amorphous InGaZnO_x (In/Ga/Zn molar ratio 3/2/1), O atom (bonded to 2 In, 1 Ga and 1 Zn; 3.06 Å from the defect) at an O vacancy holding one H (charge -1; as H on metal; the missing O was bonded to 2 In and 2 Ga; nearest metals Ga at 1.6 Å, Ga at 1.7 Å, In at 2.5 Å, In at 2.9 Å and In at 3.5 Å)
functional: r2SCAN meta-GGA
remark: such values missed their lab check; a learned potential made the glass; metals trap two of the electrons, and in HSE06 such forms are almost never as stable as charge +1; includes a lasting rearrangement of the glass
oxygen-17 quadrupolar coupling C_Q: -2.64 MHz
quadrupolar asymmetry parameter η_Q: 0.43

amorphous InGaZnO_x (In/Ga/Zn molar ratio 1/3/6), O atom (bonded to 2 Ga and 1 Zn at 1.83 to 1.88 Å), pristine, quenched model 5
functional: LAK on r2SCAN geometries
remark: such values missed their lab check; a learned potential made the glass
oxygen-17 quadrupolar coupling C_Q: 4.94 MHz

amorphous In-Ga-O with In:Ga = 2:1, O atom (bonded to 4 In at 2.20 to 2.23 Å), pristine, quenched model 6
functional: r2SCAN with semicore states
remark: such values missed their lab check; a learned potential made the glass; the sign means little, as η is near 1
oxygen-17 quadrupolar coupling C_Q: 3.30 MHz

amorphous In-Ga-Zn oxide (In:Ga:Zn = 5:1:6), O atom (bonded to 1 In and 3 Zn; to 2 In and 2 Zn without the defect; 1.55 Å from the defect) at an O vacancy with one H 3.3 Å away (charge -1; as H on metal; the missing O was bonded to 2 In and 2 Zn; the metals nearest to the vacant site are In at 1.6 Å, Zn at 1.8 Å, Zn at 2.0 Å, Zn at 2.3 Å and Zn at 3.6 Å)
functional: LAK on r2SCAN geometries
remark: such values missed their lab check; a learned potential made the glass; it may ionize in a larger cell; metals trap two of the electrons, and in HSE06 such forms are almost never as stable as charge +1
oxygen-17 quadrupolar coupling C_Q: -2.02 MHz

amorphous InGaZnO_x (In/Ga/Zn molar ratio 10/1/1), O atom (bonded to 3 In and 1 Zn at 2.07 to 2.27 Å), pristine, quenched model 7
functional: LAK on r2SCAN geometries
remark: such values missed their lab check; a learned potential made the glass
oxygen-17 quadrupolar coupling C_Q: 2.79 MHz

amorphous In-Ga oxide (In:Ga = 1:5), O atom (bonded to 3 Ga; 2.90 Å from the defect) at an O vacancy holding one H (charge +1; as H on metal; the missing O was bonded to 4 Ga; nearest metals Ga at 1.9 Å, Ga at 2.2 Å, Ga at 2.3 Å, Ga at 2.5 Å and Ga at 3.3 Å)
functional: HSE06 on r2SCAN geometries
remark: such values missed their lab check; a learned potential made the glass
oxygen-17 quadrupolar coupling C_Q: 5.78 MHz

amorphous Ga-Zn-O with Ga:Zn = 1:5, O atom (bonded to 1 Ga and 2 Zn; 3.79 Å from the defect) at an O vacancy with one H 2.8 Å away (charge -1; as H on metal; the missing O was bonded to 1 Ga and 2 Zn; the metals nearest to the vacant site are Zn at 1.5 Å, Ga at 1.6 Å, Zn at 1.9 Å, Zn at 3.2 Å and Zn at 3.5 Å)
functional: HSE06 on r2SCAN geometries
remark: such values missed their lab check; a learned potential made the glass; metals trap two of the electrons, and in HSE06 such forms are almost never as stable as charge +1
oxygen-17 quadrupolar coupling C_Q: 5.67 MHz

amorphous InGaZnO_x (In/Ga/Zn molar ratio 1/2/1), O atom (bonded to 3 In and 1 Ga at 1.97 to 2.27 Å), pristine, quenched model 8
functional: LAK on r2SCAN geometries
remark: such values missed their lab check; a learned potential made the glass
oxygen-17 quadrupolar coupling C_Q: -2.20 MHz